- amorphous InGaZnO$_{4}$, In atom (bonded to 6 O; to 5 O without the defect; 2.85 Å from the defect) at interstitial H (charge -1; as a hydroxyl; nearest metals Ga at 2.6 Å, Ga at 2.7 Å, In at 2.9 Å, Ga at 3.0 Å and Ga at 3.4 Å): HSE06 on r2SCAN geometries (remark: such values missed their lab check, which had only other elements; a learned potential made the glass; metals trap two of the electrons, and in HSE06 such forms are almost never as stable as charge +1; includes a lasting rearrangement of the glass) quadrupole coupling constant C_Q of ¹¹⁵In 327 MHz
- non-crystalline In-Zn oxide of metal composition In:Zn = 2:1, In atom (bonded to 5 O; to 6 O without the defect; 2.56 Å from the defect) at an O vacancy (charge 0; the missing O was bonded to 4 In; nearest metals In at 2.0 Å, In at 2.0 Å, In at 2.5 Å, In at 2.6 Å and In at 3.3 Å): HSE06 on r2SCAN geometries (remark: such values missed their lab check, which had only other elements; a learned potential made the glass; it may ionize in a larger cell; includes a lasting rearrangement of the glass) quadrupole coupling constant C_Q of ¹¹⁵In -163 MHz
- amorphous 10:1:1 indium-gallium-zinc oxide, In atom (bonded to 6 O; 3.49 Å from the defect) at interstitial H (charge -1; as a hydroxyl; nearest metals In at 2.6 Å, In at 2.6 Å, In at 2.8 Å, In at 2.9 Å and Zn at 2.9 Å): LAK on r2SCAN geometries (remark: such values missed their lab check, which had only other elements; a learned potential made the glass; metals trap two of the electrons, and in HSE06 such forms are almost never as stable as charge +1; includes a lasting rearrangement of the glass; the sign means little, as η is near 1) quadrupole coupling constant C_Q of ¹¹⁵In -138 MHz
- amorphous In-Ga oxide (In:Ga = 2:1), In atom (bonded to 6 O; 3.34 Å from the defect) at interstitial H (charge -1; as H on metal; nearest metals In at 1.9 Å, In at 1.9 Å, Ga at 2.3 Å, In at 3.2 Å and Ga at 3.3 Å): LAK on r2SCAN geometries (remark: such values missed their lab check, which had only other elements; a learned potential made the glass; usually not the lowest form at this charge) quadrupole coupling constant C_Q of ¹¹⁵In 167 MHz
- non-crystalline In-Zn oxide of metal composition In:Zn = 5:1, In atom (bonded to 6 O; to 5 O without the defect; 2.70 Å from the defect) at interstitial H (charge +1; as a hydroxyl; nearest metals Zn at 2.5 Å, Zn at 2.5 Å, In at 2.7 Å, In at 2.7 Å and In at 2.8 Å): r2SCAN meta-GGA (remark: such values missed their lab check, which had only other elements; a learned potential made the glass) quadrupole coupling constant C_Q of ¹¹⁵In 213 MHz, η (EFG) 0.85
- amorphous In-Ga-Zn oxide (In:Ga:Zn = 5:1:6), In atom (bonded to 5 O at 2.03 to 2.50 Å), defect-free, quenched sample 6: r2SCAN meta-GGA (remark: such values missed their lab check, which had only other elements; a learned potential made the glass) quadrupole coupling constant C_Q of ¹¹⁵In 284 MHz, η (EFG) 0.83
- amorphous 1:2:1 indium-gallium-zinc oxide, In atom (bonded to 6 O; 3.67 Å from the defect) at interstitial H (charge +1; as a hydroxyl; nearest metals Zn at 2.2 Å, Zn at 2.6 Å, Ga at 2.7 Å, Ga at 2.8 Å and In at 2.9 Å): r2SCAN meta-GGA (remark: such values missed their lab check, which had only other elements; a learned potential made the glass) quadrupole coupling constant C_Q of ¹¹⁵In 180 MHz, η (EFG) 0.37
- non-crystalline In-Ga oxide of metal composition In:Ga = 1:5, In atom (bonded to 6 O; 2.92 Å from the defect) at interstitial H (charge +1; as a hydroxyl; nearest metals Ga at 2.5 Å, Ga at 2.6 Å, In at 2.8 Å, Ga at 2.8 Å and In at 2.9 Å): HSE06 on r2SCAN geometries (remark: such values missed their lab check, which had only other elements; a learned potential made the glass) quadrupole coupling constant C_Q of ¹¹⁵In -274 MHz
- amorphous 3:2:1 indium-gallium-zinc oxide, In atom (bonded to 6 O at 2.13 to 2.29 Å), quenched sample no. 5, free of defects: r2SCAN meta-GGA (remark: such values missed their lab check, which had only other elements; a learned potential made the glass) quadrupole coupling constant C_Q of ¹¹⁵In -173 MHz, η (EFG) 0.48
- amorphous 4:1:1 indium-gallium-zinc oxide, In atom (bonded to 6 O at 2.08 to 2.54 Å), quenched sample no. 7, free of defects: HSE06 on r2SCAN geometries (remark: such values missed their lab check, which had only other elements; a learned potential made the glass) quadrupole coupling constant C_Q of ¹¹⁵In 214 MHz
- non-crystalline In-Zn oxide of metal composition In:Zn = 1:3, In atom (bonded to 4 O; 3.70 Å from the defect) at an O vacancy (charge +2; the missing O was bonded to 4 Zn; nearest metals Zn at 1.9 Å, Zn at 2.1 Å, Zn at 2.4 Å, Zn at 2.9 Å and Zn at 2.9 Å): LAK on r2SCAN geometries (remark: such values missed their lab check, which had only other elements; a learned potential made the glass) quadrupole coupling constant C_Q of ¹¹⁵In -235 MHz
- amorphous 3:1:1 indium-gallium-zinc oxide, In atom (bonded to 6 O; 3.76 Å from the defect) (the lower in coupling of 2 such) at an O vacancy holding two H (charge 0; as two H on metals; the missing O was bonded to 4 In; nearest metals In at 2.1 Å, In at 2.2 Å, In at 2.4 Å, In at 2.6 Å and In at 3.8 Å): r2SCAN meta-GGA (remark: such values missed their lab check, which had only other elements; a learned potential made the glass; the structure isn't a minimum in HSE06) quadrupole coupling constant C_Q of ¹¹⁵In -249 MHz, η (EFG) 0.88
- amorphous 2:1:1 indium-gallium-zinc oxide, In atom (bonded to 5 O; to 6 O without the defect; 3.23 Å from the defect) at an O vacancy holding two H (charge 0; as two H on metals; the missing O was bonded to 3 In; nearest metals In at 1.9 Å, In at 2.1 Å, In at 2.3 Å, In at 3.1 Å and Ga at 3.4 Å): LAK on r2SCAN geometries (remark: such values missed their lab check, which had only other elements; a learned potential made the glass) quadrupole coupling constant C_Q of ¹¹⁵In 254 MHz
- non-crystalline In-Ga oxide of metal composition In:Ga = 3:1, In atom (bonded to 5 O at 2.04 to 2.30 Å), quenched sample no. 8, free of defects: r2SCAN meta-GGA (remark: such values missed their lab check, which had only other elements; a learned potential made the glass) quadrupole coupling constant C_Q of ¹¹⁵In -318 MHz, η (EFG) 0.24
- amorphous 2:1:2 indium-gallium-zinc oxide, In atom (neighbours O at 2.08, 2.13, 2.20, 2.46 and 2.57 Å; H at 1.75 Å; nearest metal Ga at 3.02 Å; 1.75 Å from the defect) at an O vacancy holding two H (charge +2; as one H on metal and a hydroxyl; the missing O was bonded to 2 In and 1 Zn; nearest metals In at 1.8 Å, Zn at 2.5 Å, Zn at 2.7 Å, In at 2.8 Å and Zn at 3.2 Å): r2SCAN meta-GGA (remark: such values missed their lab check, which had only other elements; a learned potential made the glass; the structure isn't a minimum in HSE06; includes a lasting rearrangement of the glass) quadrupole coupling constant C_Q of ¹¹⁵In -390 MHz, η (EFG) 0.27
- amorphous In-Ga-Zn oxide (In:Ga:Zn = 1:3:6), In atom (bonded to 5 O and 1 H; to 6 O without the defect; 1.95 Å from the defect) at an O vacancy holding two H (charge 0; as two H on metals; the missing O was bonded to 3 In and 1 Zn; nearest metals Zn at 2.3 Å, In at 2.3 Å, In at 2.4 Å, In at 2.5 Å and In at 3.0 Å): HSE06 on r2SCAN geometries (remark: such values missed their lab check, which had only other elements; a learned potential made the glass) quadrupole coupling constant C_Q of ¹¹⁵In 254 MHz
- amorphous In-Ga-Zn oxide (In:Ga:Zn = 1:4:1), In atom (bonded to 5 O; to 6 O without the defect; 2.60 Å from the defect) at interstitial H (charge -1; as a hydroxyl; nearest metals Zn at 2.4 Å, Ga at 2.5 Å, In at 2.6 Å, Zn at 2.7 Å and Zn at 2.7 Å): HSE06 on r2SCAN geometries (remark: such values missed their lab check, which had only other elements; a learned potential made the glass; it may ionize in a larger cell; metals trap two of the electrons, and in HSE06 such forms are almost never as stable as charge +1) quadrupole coupling constant C_Q of ¹¹⁵In 211 MHz
- non-crystalline In-Ga oxide of metal composition In:Ga = 1:1, In atom (bonded to 6 O at 2.15 to 2.26 Å), quenched sample no. 6, free of defects: r2SCAN meta-GGA (remark: such values missed their lab check, which had only other elements; a learned potential made the glass) quadrupole coupling constant C_Q of ¹¹⁵In 210 MHz, η (EFG) 0.20
- non-crystalline In-Zn oxide of metal composition In:Zn = 1:2, In atom (bonded to 5 O; to 6 O without the defect; 2.28 Å from the defect) at an O vacancy holding one H (charge -1; as H on metal; the missing O was bonded to 1 In and 3 Zn; nearest metals Zn at 1.9 Å, Zn at 2.1 Å, In at 2.3 Å, Zn at 2.4 Å and Zn at 2.8 Å): r2SCAN meta-GGA (remark: such values missed their lab check, which had only other elements; a learned potential made the glass; it may ionize in a larger cell; metals trap two of the electrons, and in HSE06 such forms are almost never as stable as charge +1) quadrupole coupling constant C_Q of ¹¹⁵In 316 MHz, η (EFG) 0.26
- non-crystalline In-Zn oxide of metal composition In:Zn = 1:5, In atom (bonded to 4 O; to 5 O without the defect; 2.54 Å from the defect) at an O vacancy (charge 0; the missing O was bonded to 2 In and 2 Zn; nearest metals In at 1.2 Å, Zn at 2.0 Å, In at 2.5 Å, Zn at 2.7 Å and Zn at 3.6 Å): LAK on r2SCAN geometries (remark: such values missed their lab check, which had only other elements; a learned potential made the glass) quadrupole coupling constant C_Q of ¹¹⁵In -236 MHz
- amorphous In$_{2}$O$_{3}$, In atom (bonded to 6 O; 2.68 Å from the defect) at interstitial H (charge +1; as a hydroxyl; nearest metals In at 2.4 Å, In at 2.6 Å, In at 2.7 Å, In at 2.9 Å and In at 3.0 Å): r2SCAN meta-GGA (remark: such values missed their lab check, which had only other elements; a learned potential made the glass) quadrupole coupling constant C_Q of ¹¹⁵In 185 MHz, η (EFG) 0.49
- amorphous 2:3:1 indium-gallium-zinc oxide, In atom (neighbours O at 2.01, 2.07, 2.07, 2.24 and 2.44 Å; nearest metal Ga at 3.05 Å; 2.74 Å from the defect) at interstitial H (charge +1; as a hydroxyl; nearest metals Zn at 2.5 Å, Ga at 2.6 Å, In at 2.6 Å, In at 2.7 Å and In at 2.7 Å): r2SCAN meta-GGA (remark: such values missed their lab check, which had only other elements; a learned potential made the glass) quadrupole coupling constant C_Q of ¹¹⁵In 321 MHz, η (EFG) 0.50